First-principles data

According to r2SCAN+rVV10 + harmonic transition-state theory on rescaled r2SCAN geometries and vibrations, Ar migration by the interstitial mechanism in Ti [P63/mmc] (in the slowest direction, along [001]) (remark: not checked against measurements; most of the impurity would be trapped at vacancies, so a measured diffusivity would be lower) has a log10 of the diffusivity in m²/s (100 °C) of -20.4, a log10 of the diffusivity in m²/s (400 °C) of -13.9, a log10 of the diffusivity in m²/s (800 °C) of -10.9, an activation energy of diffusion (Arrhenius slope at 400 °C) of 1.08 eV and a log10 of the diffusion prefactor D0 in m²/s (400 °C) of -5.8.
At the r2SCAN + harmonic transition-state theory level, O migration by the interstitial mechanism in MoP [P-6m2] (in the fastest direction, nearly isotropic) (remark: not checked against measurements) shows a log10 of the diffusivity in m²/s (100 °C) of -37.3, a log10 of the diffusivity in m²/s (400 °C) of -23.1, a log10 of the diffusivity in m²/s (800 °C) of -16.6, an activation energy of diffusion (Arrhenius slope at 400 °C) of 2.36 eV and a log10 of the diffusion prefactor D0 in m²/s (400 °C) of -5.5.
According to RPBE + harmonic transition-state theory on rescaled r2SCAN geometries and vibrations, interstitial helium (He_i) diffusion in orthorhombic RhSi [Pnma, orthorhombic] (on the way He takes a site of Si and pushes that atom out, in the fastest direction, along [010]) (remark: not checked against measurements) has a log10 of the diffusivity in m²/s (100 °C) of -17.0, a log10 of the diffusivity in m²/s (400 °C) of -12.1, a log10 of the diffusivity in m²/s (800 °C) of -9.8, an activation energy of diffusion (Arrhenius slope at 400 °C) of 0.82 eV and a log10 of the diffusion prefactor D0 in m²/s (400 °C) of -5.9.
At the r2SCAN + harmonic transition-state theory level, a single B atom inserted into amorphous Ta4N5 (mean over cells, no tunneling) (remark: not checked against measurements; a most stable site has a host atom moved to another place, and a lower one may have been missed; the chain of hops may not join up in DFT; for H in metallic glasses such barriers are mostly above the measured ones; a learned potential made the glass; may be off by several orders of magnitude) shows a log10 of the diffusivity in m²/s (25 °C) of -57.3, a log10 of the diffusivity in m²/s (100 °C) of -47.1 and a log10 of the diffusivity in m²/s (400 °C) of -29.0.
According to PBEsol + harmonic transition-state theory on rescaled RPBE geometries and vibrations, interstitial phosphorus (P_i) diffusion in hexagonal Co [P63/mmc, hexagonal] (ferromagnetic, in the fastest direction, within the (001) plane) (remark: not checked against measurements; most of the impurity would be trapped at vacancies, so a measured diffusivity would be lower) has a log10 of the diffusivity in m²/s (100 °C) of -11.2, a log10 of the diffusivity in m²/s (400 °C) of -9.0, a log10 of the diffusivity in m²/s (800 °C) of -8.0, an activation energy of diffusion (Arrhenius slope at 400 °C) of 0.37 eV and a log10 of the diffusion prefactor D0 in m²/s (400 °C) of -6.3.
According to r2SCAN+rVV10 + harmonic transition-state theory on rescaled r2SCAN geometries and vibrations, interstitial chlorine (Cl_i) diffusion in hexagonal Hf [P63/mmc, hexagonal] (in the slowest direction, along [001]) (remark: not checked against measurements) has a log10 of the diffusivity in m²/s (100 °C) of -36.1, a log10 of the diffusivity in m²/s (400 °C) of -22.7, a log10 of the diffusivity in m²/s (800 °C) of -16.4, an activation energy of diffusion (Arrhenius slope at 400 °C) of 2.23 eV and a log10 of the diffusion prefactor D0 in m²/s (400 °C) of -6.0.
According to r2SCAN + harmonic transition-state theory on rescaled RPBE geometries and vibrations, interstitial bromine (Br_i) diffusion in cubic Ni [Fm-3m, cubic] (ferromagnetic) (remark: not checked against measurements; the small cell strains the interstitial, raising its energy; the small cell strains the saddle, raising its energy; this functional tends to overestimate metals' moments; most of the impurity would be trapped at vacancies, so a measured diffusivity would be lower) has a log10 of the diffusivity in m²/s (100 °C) of -13.5, a log10 of the diffusivity in m²/s (400 °C) of -10.8, a log10 of the diffusivity in m²/s (800 °C) of -9.5, an activation energy of diffusion (Arrhenius slope at 400 °C) of 0.45 eV and a log10 of the diffusion prefactor D0 in m²/s (400 °C) of -7.4.
At the r2SCAN+rVV10 + harmonic transition-state theory on rescaled r2SCAN geometries and vibrations level, interstitial chlorine (Cl_i) diffusion in trigonal Ta2C [P-3m1, trigonal] (at rest Cl takes a site of C and pushes that atom out, in the fastest direction, within the (001) plane) (remark: not checked against measurements; the lowest interstitial has a host atom off its site, which may take a high barrier to reach; in the undisturbed crystal it would dissolve less, bind to vacancies more strongly and perhaps move faster; one saddle of the network is mostly a move of host atoms, with an assumed prefactor; one hop wasn't confirmed by a DFT saddle, so a barrier may be higher; most of the impurity would be trapped at vacancies, so a measured diffusivity would be lower; reaching this path from the most stable site may cost more) shows a log10 of the diffusivity in m²/s (100 °C) of -39.9, a log10 of the diffusivity in m²/s (400 °C) of -25.5, a log10 of the diffusivity in m²/s (800 °C) of -18.8, an activation energy of diffusion (Arrhenius slope at 400 °C) of 2.39 eV and a log10 of the diffusion prefactor D0 in m²/s (400 °C) of -7.6.